{"compound": "polar o-HfO₂ with 12.5% of the cations replaced by Eu and 3.12% of the O sites left vacant as compensation", "system": "0 GPa, Hf₂₈Eu₄O₆₂ quasirandom supercell, single configuration", "method": "HSE06", "remark": "not checked against measurements", "mean optical permittivity": 4.31}
{"compound": "polar o-ZrO₂ with 3.12% of the cations replaced by Ni and 1.56% of the O sites left vacant as compensation", "system": "0 GPa, Zr₃₁NiO₆₃ quasirandom supercell, single configuration", "method": "HSE06", "remark": "not checked against measurements", "mean optical permittivity": 4.64}
{"compound": "monoclinic (P21/c) ZrO2 with Fe on 12.5% of the cation sites and compensating vacancies on 3.12% of the O sites", "system": "stress-free, one quasi-random Zr28Fe4O62 cell", "method": "LDA", "remark": "not checked against measurements; the gap is narrow, which makes responses unsure", "mean optical permittivity": 5.65}
{"compound": "zirconium-substituted tetragonal HfO₂ (P42/nmc) with a cation doping level of 75% and sequential dopant filling of adjacent cation layers parallel to (100) of the ferroelectric phase", "system": "relaxed lattice, Zr₂₄Hf₈O₆₄ simulation cell", "method": "r2SCAN+rVV10", "remark": "not checked against measurements", "mean optical permittivity": 5.02}